First-principles data

[DFT-PBEsol] (1 0 0)-oriented Ni3B surface (#63), 5.4 Å thin film: density of states within about 0.2 eV of the Fermi energy = 0.975 states/eV per atom
[r2SCAN+rVV10] Pb3Sn2S5 (C2/m), (100) surface, 10.6 Å film: calculated VBM–CBM gap = 0.4 eV